Relaxed structures from a DFT study of the aqueous equilibrium [Au(SO4)(H2O)]⁻ ⇌ [Au(SO4)(OH)]²⁻ + H⁺; ligand, in any protonation state: sulfate

They can include metastable forms and fragments. Learned potentials proposed many of the starting structures.

A dissolved species (1 Au, 1 H, 5 O and 1 S atoms, charge -2, singlet), relaxed in B3LYP-D4 in a continuum of water:
8
pbc="F F F"
Au 1.109 0.164 -0.94
O -1.721 -1.086 0.645
S -1.306 0.258 1.088
O -0.585 0.958 -0.091
O -0.37 0.181 2.225
O -2.464 1.116 1.392
O 2.801 -0.512 -1.79
H 2.535 -1.079 -2.529

A dissolved species (1 Au, 1 H, 5 O and 1 S atoms, charge -2, singlet), relaxed in B3LYP-D4 in a continuum of water:
8
pbc="F F F"
Au -1.406 0.273 0.318
O 1.992 0.07 1.018
S 1.657 0.148 -0.417
O 0.328 0.931 -0.566
O 1.472 -1.196 -0.996
O 2.651 0.935 -1.168
O -3.136 -0.255 1.197
H -3.559 -0.905 0.615

A dissolved species (1 Au, 1 H, 5 O and 1 S atoms, charge -2, singlet), relaxed in B3LYP-D4 in a continuum of water:
8
pbc="F F F"
Au 1.316 -0.604 0.168
O -1.876 0.354 1.24
S -1.681 0.291 -0.22
O -0.61 -0.788 -0.523
O -1.203 1.581 -0.752
O -2.895 -0.171 -0.915
O 3.205 -0.528 0.853
H 3.743 -0.135 0.149

A dissolved species (1 Au, 1 H, 5 O and 1 S atoms, charge -2, singlet), relaxed in B3LYP-D4 in a continuum of water:
8
pbc="F F F"
Au -1.007 0.034 0.991
O 2.19 -0.378 -0.245
S 1.155 -0.233 -1.285
O -0.185 -0.765 -0.716
O 1.436 -1.08 -2.458
O 0.97 1.18 -1.664
O -1.822 0.781 2.671
H -2.737 0.462 2.706

A dissolved species with 12 outer waters (1 Au, 25 H, 17 O and 1 S atoms, charge -2, singlet), relaxed in B3LYP-D4 in a continuum of water:
44
pbc="F F F"
Au 2.295 -1.827 0.435
O -0.47 -0.483 2.037
S -0.598 -0.63 0.582
O 0.256 -1.822 0.124
O -0.122 0.581 -0.121
O -1.98 -0.968 0.188
O 4.287 -1.846 0.745
H 4.666 -2.574 0.228
O 0.206 -2.107 -2.768
H 0.229 -2.241 -1.801
H 0.581 -1.197 -2.86
O 3.859 0.464 -2.604
H 4.124 -0.381 -3
H 4.327 0.488 -1.73
O -4.163 1.439 3.098
H -4.572 2.288 3.324
H -3.191 1.57 3.262
O 5.097 0.518 -0.172
H 4.855 -0.385 0.187
H 6.064 0.517 -0.24
O -4.222 -3.482 -2.839
H -4.964 -3.131 -3.353
H -3.602 -2.716 -2.739
O -1.474 1.743 3.4
H -1.097 0.986 2.9
H -1.303 2.536 2.838
O -2.481 -1.382 -2.538
H -2.397 -1.187 -1.579
H -1.57 -1.672 -2.776
O -4.011 0.975 0.363
H -3.361 0.241 0.327
H -4.124 1.154 1.326
O 4.87 -2.1 3.365
H 5.795 -1.831 3.456
H 4.676 -2.016 2.393
O 1.091 0.497 -2.644
H 2.072 0.501 -2.547
H 0.728 0.566 -1.735
O -1.963 2.65 -0.492
H -1.277 1.948 -0.449
H -2.782 2.168 -0.222
O -1.127 3.948 1.752
H -1.755 4.651 1.975
H -1.472 3.55 0.91
